{"compound": "gaseous VO(OMe)3⁺", "system": "doublet, cation of: trimethoxooxovanadium", "method": "ωB97X-D3(BJ)", "shortest distance from the central vanadium atom to a ligand oxygen atom [angstrom]": 1.543, "maximum centre-to-ligand V–O distance [angstrom]": 1.990, "smallest angle subtended at vanadium by two bonded oxygen atoms [deg]": 105, "widest O–V–O angle [deg]": 115}
{"compound": "gaseous VO(OMe)", "system": "name: methoxooxovanadium", "method": "ωB97X-D3(BJ)", "shortest distance from the central vanadium atom to a ligand oxygen atom [angstrom]": 1.595, "maximum centre-to-ligand V–O distance [angstrom]": 1.836, "angle between two V–O bonds [deg]": 160}